| Formula | Space group | Case | Functional | Remark | Result | experiment |
|---|---|---|---|---|---|---|
| Al4 Ga2 La1 | Cmmm | - | r2SCAN meta-GGA | - | ε′(633 nm) -16; ε2 at 633 nm 38 | - |
| Fe1 Ge2 Mg1 | Cmcm | - | r2SCAN meta-GGA | - | ωp 3.12 eV; Fermi velocity vF (rms) 4.25 ×10⁵ m/s; interconnect figure of merit ρλ 23.6 ×10⁻¹⁶ Ω m²; minimum plasma frequency 2.03 eV; largest principal value of ωp 3.67 eV; best-axis ρλ 17.5 ×10⁻¹⁶ Ω m² | - |
| Fe1 Pt1 Rh2 | P4/mmm | - | r2SCAN meta-GGA | - | worst-axis ρ0λ 8.87 ×10⁻¹⁶ Ω m²; degree of spin polarization of the current 28 % | - |
| K2 O8 S2 Zn1 | P21/c | - | r2SCAN meta-GGA | - | avg. Bader vol. (K) 19.9 Å³; avg. Bader vol. (Zn) 9.7 Å³; avg. Bader vol. (S) 3.5 Å³; avg. Bader vol. (O) 16.3 Å³ | - |
| ordered Ba0.5Ca0.5AgAu | P-3m1 | - | r2SCAN meta-GGA | - | shear modulus of elasticity 18.9 GPa; Young's modulus E 50.6 GPa; ν 0.34; D_calc 8.46 g/cm³; bulk modulus 49.5 GPa; A^U 0.42 | - |
| CsCr(PO4)2 | C2/m | - | r²SCAN+U | - | Vzz(Cs) -4.36 ×10²¹ V/m²; η of the EFG at Cs 0.79; size of the Cs NMR quadrupolar coupling CQ 0.361 MHz; highest NQR transition frequency for Cs 0.072 MHz; Vzz(Cr) -4.94 ×10²¹ V/m²; η of the EFG at Cr 0.63 | - |
| Au1 Cl4 P1 | P21/c | - | r²SCAN+rVV10 | - | calculated Eg (direct) 2.44 eV; calculated fundamental gap including spin–orbit effects 2.25 eV | - |
| Ba3 Li2 O6 U1 | C2/m | - | r²SCAN+U | - | D(EF) 0.069 per eV per atom | - |
| Bi2 Cr1 Se6 Tl3 | C2/m | - | r²SCAN+rVV10 | - | electron effective mass me* at 6° to [10−1] 0.29 m0; electron effective mass me* at 12° to [101] 0.50 m0; me* along b 0.57 m0 | - |
| tellurium (Te) | R-3m | - | r²SCAN+rVV10 | - | hydrostatic pressure coefficient of the energy gap -119 meV/GPa; calculated change in band gap per unit volumetric strain 2.79 eV; calculated slope of the minimum direct gap vs. ln(V/V0) 3.58 eV; bulk modulus 23.6 GPa | Te (P3121): pressure slope of the gap = -190 meV/GPa, bulk modulus = 23 GPa (298 K, isothermal) |
| Br8 Ge1 Pb1 Sn2 | P2/m | - | r²SCAN+rVV10 | - | effective electron mass m*e (∥ [10−1]) 0.19 m0; me* along b 0.93 m0; effective electron mass m*e (∥ [101]) 1.3 m0 | - |
| Ba3Cr2NpO9 | P-3m1 | 237Np Mössbauer spectrum | r2SCAN meta-GGA | - | Np Mössbauer isomer shift with respect to NpAl2 -60 mm/s | - |
| As1 Mn1 O1 Sc1 | P4/nmm | - | r²SCAN shifted to the HSE06 gap | - | ordinary index no at 589 nm (E ⊥ c) 4.29; index of refraction along c at a wavelength of 589 nm 4.19 | - |
| Ga1 Nb2 | P42/mnm | - | r2SCAN meta-GGA | - | colour parameter L* 80; colour parameter a* 2; b* value 3; C* 4 | - |
| Mo1 Pd1 Zr2 | P4/mmm | - | r2SCAN meta-GGA | - | Zr–Mo nearest-neighbor distance 2.85 Å; Zr–Pd nearest-neighbor distance 2.92 Å | - |
| Ba1 Rb1 Se4 V1 | P21/m | - | r²SCAN+rVV10 shifted to the HSE06 gap | - | refractive index at 41° from [001] at a wavelength of 589 nm 2.72; index of refraction at 589 nm along a principal axis tilted 21° from a 3.20; refractive index along the b axis at 589 nm 3.23 | - |
| AgMn2InSe4 | I-42m | - | r²SCAN+rVV10 | - | electron occupation of the 4d subshell per silver atom 9.8; centroid of the occupied Ag 4d PDOS (E_VBM = 0) -2.92 eV; electron occupation of the 3d subshell per manganese atom 5.3; centroid of the occupied Mn 3d PDOS (E_VBM = 0) -2.49 eV; electron occupation of the 5s subshell per indium atom 1.0; centroid of the occupied In 5s PDOS (E_VBM = 0) -6.28 eV | - |
| VCrAl | P3m1 | - | r2SCAN meta-GGA | - | V–Cr nearest-neighbor distance 2.54 Å; smallest aluminum–aluminum separation d_min 2.63 Å | - |
| K2LiBaBr5 | Cmc21 | - | r²SCAN+rVV10 shifted to the HSE06 gap | - | index of refraction for a-polarized light (589 nm) 1.79; refractive index along the b axis at 589 nm 1.79; index of refraction along c at a wavelength of 589 nm 1.77 | - |
| O8 Pa1 Sr6 | Fm-3m | - | HSE06 hybrid DFT | - | calculated bandgap 1.15 eV | - |
| Os1 Sc1 Tc1 W1 | F-43m | - | r2SCAN meta-GGA | - | average net Bader charge per Sc atom 1.51 e; average net Bader charge per W atom 0.55 e; average net Bader charge per Tc atom -0.57 e; average net Bader charge per Os atom -1.48 e | - |
| Pt1 Rh1 Ti2 | P4/mmm | - | r2SCAN meta-GGA | metallic, and in good metals electrons carry most of the heat | ratio of bulk modulus to shear modulus 2.48; longitudinal speed of sound 5.42 km/s; shear-wave speed cs 2.78 km/s; Debye-averaged speed of sound 3.11 km/s; θ_Debye 375 K; lower limit of lattice thermal conductivity 1.0 W/m-K | - |
| As2 Ge1 La4 | I-42d | - | r²SCAN+rVV10 | - | La–As nearest-neighbor distance 3.03 Å; La–Ge nearest-neighbor distance 3.05 Å | - |
| potassium iodate (KIO3) | R3c | - | r2SCAN meta-GGA | - | E(VB) − E(VB−1) 0.66 eV | - |